Calculated properties

- RuNi5 (Pmmn), (010) surface, 3.7 Å film: HSE06 (remark: doubtful: it includes the strain energy of another functional's geometry) surface energy per unit area 1.8 J m⁻²